First-principles data

Compound, Symmetry, Method, Remark, Formation energy referenced to the Fm-3m phases of K2TaNbO6 and Na2TaNbO6 [meV per atom]
ordered K0.5Na0.5Ta0.5Nb0.5O3, F-43m, MACE-MPA-0 (machine-learned potential), doubtful: the cell and its end members may not have kept one structure, 3.665